Calculated properties

| Formula | Symmetry | Case | Theory | Remark | Result |
|---|---|---|---|---|---|
| ferroelectric orthorhombic HfO₂ | - | Sr–F defect pair (Sr_Hf–F_O), charge 0, spin 1/2, on the O site with 3 Hf at a mean 2.10 Å, about C1 symmetry, nucleus: Hf with 7 O at 2.02 to 2.27 Å, 2.08 Å from the atom with the most spin | DD-PBE0 on HSE06 geometries | this charge is never the stable one; the electron may be partly the host's own | atomic spin population (Voronoi partitioning) -0.013 electrons |
| α-Al2O3 | R-3c | La on Al's site next to interstitial Cu, charge +3, spin 1, about C1 symmetry, nucleus: La with 9 O at 2.12 to 2.89 Å, part of the defect, 4.09 Å from the atom with the most spin | r2SCAN on HSE06 geometries | - | atomic spin population (Voronoi partitioning) 0.005 electrons |
| zinc blende Si₀.₅Ge₀.₅ | F4̄3m, cubic | Ag substitutional on Si (Ag_Si), an ordered alloy, charge +1, spin 1, about Cs symmetry, nucleus: Si with 4 Ge at 2.37 to 2.40 Å, 4.72 Å from the atom with the most spin, mean of 2 alike | DD-PBE0 on HSE06 geometries | - | atomic spin population (Voronoi partitioning) 0.037 electrons |
| Si | - | Bi–Au defect pair (Bi_Si–Au_Si), charge -1, spin 1/2, about C1 symmetry, nucleus: Si with 4 Si at 2.36 to 2.37 Å, 5.93 Å from the atom with the most spin | PBEsol on HSE06 geometries | - | atomic spin population (Voronoi partitioning) 0.036 electrons |
| alpha-quartz SiO₂ | P3₂21, trigonal | Zr–C defect pair (Zr_Si–C_Si), charge +1, spin 1/2, about C1 symmetry, nucleus: Si with 4 O at 1.60 to 1.68 Å, 1.68 Å from the atom with the most spin | DD-PBE0 on HSE06 geometries | - | atomic spin population (Voronoi partitioning) -0.006 electrons |
| beta-Si3N4 | P63/m | B on Si's site next to Si on N's site, charge +1, spin 1/2, on the N site with 3 Si at a mean 1.73 Å, about C1 symmetry, nucleus: Si with 3 N at 1.71 to 1.72 Å and 1 Si at 2.21 Å, 2.21 Å from the atom with the most spin | r2SCAN on HSE06 geometries | - | atomic spin population (Voronoi partitioning) 0.028 electrons |
| zinc-blende InP | F-43m | Ga on P's site, charge 0, spin 1, about C3v symmetry, nucleus: In with 3 P at 2.54 to 2.57 Å and 1 Ga at 2.69 Å, 2.69 Å from the atom with the most spin, mean of 3 alike | PBEsol on HSE06 geometries | the ground state is unsure | atomic spin population (Voronoi partitioning) 0.154 electrons |
| rutile (TiO₂) | - | Y substitutional on Ti (Y_Ti), charge 0, spin 1/2, about C1 symmetry, nucleus: O with 3 Ti at 1.95 to 1.99 Å, 2.73 Å from the atom with the most spin | r2SCAN on HSE06 geometries | - | atomic spin population (Voronoi partitioning) 0.035 electrons |
| ordered Hf₀.₅Zr₀.₅O₂ | Pc, monoclinic | Ta–C defect pair (Ta_Hf–C_O), polar orthorhombic phase, Hf and Zr in alternate (001) planes, charge 0, spin 1/2, on the O site with 2 Hf and 1 Zr at a mean 2.11 Å, about C1 symmetry, nucleus: Ta with 1 C at 1.97 Å and 6 O at 2.04 to 2.26 Å, part of the defect, 1.97 Å from the atom with the most spin | hybrid DFT (HSE06) | this charge is never the stable one | atomic spin population (Voronoi partitioning) 0.069 electrons; local s-channel spin population (PAW-sphere projection) -0.002 electrons; integrated d spin density inside the atomic PAW sphere 0.067 electrons; f-electron spin density integrated over the atomic PAW sphere 0.007 electrons |
| 4H-SiC | P63mc | B on C's site next to Be on Si's site, 4H polytype, charge 0, spin 1/2, on the hexagonal site of Si and the quasi-cubic site of C, about Cs symmetry, nucleus: Si with 4 C at 1.86 to 1.90 Å, 3.68 Å from the atom with the most spin, mean of 2 alike | hybrid DFT (HSE06) | this charge is never the stable one; probably depends on the cell's size | atomic spin population (Voronoi partitioning) 0.001 electrons; local s-channel spin population (PAW-sphere projection) -0.001 electrons; integrated d spin density inside the atomic PAW sphere 0.003 electrons |
| hexagonal La₂O₃ | P3̄m1, trigonal | vacancy–Y defect pair (V_O–Y_La), charge +1, spin 1/2, on the O site with 6 La at a mean 2.73 Å, about Cs symmetry, nucleus: Y with 6 O at 2.19 to 2.61 Å, part of the defect, 3.97 Å from the atom with the most spin | r2SCAN on HSE06 geometries | - | atomic spin population (Voronoi partitioning) 0.105 electrons |
| Ge | - | Ga–vacancy pair (V_Ge–Ga_Ge), at the measured lattice, charge 0, spin 1/2, about Cs symmetry, nucleus: Ge with 4 Ge at 2.45 to 2.48 Å, 5.91 Å from the atom with the most spin, mean of 2 alike | PBEsol on HSE06 geometries | sensitive to the k-mesh | atomic spin population (Voronoi partitioning) 0.019 electrons |
| GaAs | - | Sn–O defect pair (Sn_Ga–O_As), charge +1, spin 1/2, about C3v symmetry, nucleus: As with 4 Ga at 2.44 to 2.46 Å, 4.81 Å from the atom with the most spin, mean of 3 alike | hybrid DFT (HSE06) | this charge is never the stable one | atomic spin population (Voronoi partitioning) 0.000 electrons |
| monoclinic ZrO2 | P21/c | Cl on O's site next to Si on Zr's site, charge 0, spin 1/2, on the O site with 3 Zr at a mean 2.09 Å, about C1 symmetry, nucleus: Zr with 7 O at 2.07 to 2.27 Å, 3.18 Å from the atom with the most spin | hybrid DFT (HSE06) | this charge is never the stable one | atomic spin population (Voronoi partitioning) 0.180 electrons; local s-channel spin population (PAW-sphere projection) 0.013 electrons; site-projected net spin of p character (PAW sphere) 0.001 electrons; integrated d spin density inside the atomic PAW sphere 0.125 electrons; f-electron spin density integrated over the atomic PAW sphere 0.001 electrons |
| GaP | - | Zr substitutional on Ga (Zr_Ga), charge -1, spin 1, about Td symmetry, nucleus: P with 3 Ga at 2.33 to 2.34 Å and 1 Zr at 2.51 Å, 2.51 Å from the atom with the most spin, mean of 4 alike | hybrid DFT (HSE06) | - | atomic spin population (Voronoi partitioning) 0.065 electrons; local s-channel spin population (PAW-sphere projection) -0.005 electrons; site-projected net spin of p character (PAW sphere) -0.022 electrons; integrated d spin density inside the atomic PAW sphere 0.018 electrons |
| C | Fd3̄m, cubic | substitutional Hf (Hf_C), charge -1, spin 1/2, about D2d symmetry, nucleus: C with 3 C at 1.49 Å and 1 Hf at 1.92 Å, 1.92 Å from the atom with the most spin, mean of 4 alike | r2SCAN on HSE06 geometries | - | atomic spin population (Voronoi partitioning) 0.022 electrons |
| AlN | - | Si–Hf defect pair (Si_Al–Hf_Al), charge -1, spin 1/2, about Cs symmetry, nucleus: Si with 3 N at 1.85 to 1.87 Å and 1 Hf at 2.58 Å, part of the defect, 2.58 Å from the atom with the most spin | DD-PBE0 on HSE06 geometries | - | atomic spin population (Voronoi partitioning) 0.161 electrons |
| sinoite (Si₂N₂O) | - | Ni substitutional on Si (Ni_Si), charge +1, spin 5/2, about C1 symmetry, nucleus: Si with 1 O at 1.61 Å and 3 N at 1.70 to 1.75 Å, 3.06 Å from the atom with the most spin | r2SCAN on HSE06 geometries | - | atomic spin population (Voronoi partitioning) 0.005 electrons |
| hafnon (HfSiO₄) | - | Si–F defect pair (Si_Hf–F_O), charge +2, spin 1/2, about C1 symmetry, nucleus: Hf with 8 O at 2.05 to 2.56 Å, 2.15 Å from the atom with the most spin | r2SCAN on HSE06 geometries | - | atomic spin population (Voronoi partitioning) -0.011 electrons |
| wurtzite GaN | P63mc | B on Ga's site next to Mn on Ga's site, charge 0, spin 2, about C1 symmetry, nucleus: Ga with 4 N at 1.95 to 1.96 Å, 3.18 Å from the atom with the most spin | r2SCAN on HSE06 geometries | - | atomic spin population (Voronoi partitioning) 0.009 electrons |
| beta-Ga₂O₃ | - | Ag substitutional on Ga (Ag_Ga), charge +1, spin 1/2, on the Ga site with 6 O at a mean 2.00 Å, about C1 symmetry, nucleus: Ag with 6 O at 1.98 to 2.22 Å, part of the defect, 2.15 Å from the atom with the most spin | PBEsol on HSE06 geometries | - | atomic spin population (Voronoi partitioning) 0.301 electrons |